Computed values

Compound & System & Functional & Remark & Log10 of the uptake rate on oxidised Cu over that on SiO2 (150 °C) & Log10 of the uptake rate on oxidised Cu over that on SiO2 (250 °C) & Log10 of the uptake rate on oxidised Cu over that on SiO2 (350 °C) \\
\hline
native copper oxide, modeled as Cu$_2$O(100) with 5.6 bridging OH groups per nm², versus amorphous SiO$_2$ with 4.1 OH groups per nm² & initial uptake of Mo(CO)6 with no inhibitor, precursor at 10 Pa & transition-state theory on HSE06-D3(BJ)//r2SCAN+rVV10 (no better than guessing on published processes) & r2SCAN+rVV10 missed its lab check on sticking probabilities; first steps on ideal surfaces, not a film's selectivity; one patch of a glass that a learned potential made; the slab has a lower form; this approach missed its lab check on selectivity & -3.9 & -3.2 & -2.8 \\